Q: What does LDA give for Cs$_2$H$_2$S (space group C2/c)?
A: The average volume per atom is 24.1 Å³/atom.

Task: estimate the r²SCAN result for Cs2BaCaZnSe4 (space group Cm) (+1% biaxial strain in the (010) plane).
Answer: average volume per atom 37.2 Å³/atom